Calculated properties

Q: What does r2SCAN-D4/SMD//B3LYP-D4 give for HF2⁻ + NH4⁺ cleavage of the B-O bond, borosilicate glass cluster model B(OH)F-OSi(OH)3, in water (1 M pre-complexed etchant, +3 explicit H2O, associative route) (remark: this method missed its lab check; the change with temperature is unreliable; rough, as its top isn't a saddle)?
A: The log₁₀(k_TST/s⁻¹) per bond (80 °C, [preassociated etchant] = 1 M) is 5.6.

Q: What does LC-ωPBE-D3(BJ)/SMD//B3LYP-D4 give for aqueous-phase HF2⁻ attack cleaving the Mo–N linkage of the MoO2(OH)-NHMoO2OH cluster representing an oxidized molybdenum nitride surface (3 additional explicit water molecules, 1 M etchant, pathway in which the metal first binds the incoming group) (remark: this method missed its lab check; the change with temperature is unreliable; another path, with a much lower barrier, may be taken instead; the metal has fewer neighbors than in many solids, so may react far more easily than its film; the metal may hold too few waters; ωB97M-V's barriers on metals are below measured ones; forms with a further bridge, which can be much lower, were left out)?
A: The log10 of the Eyring rate constant per bond (s⁻¹) at 80 °C and 1 M etchant is 9.1.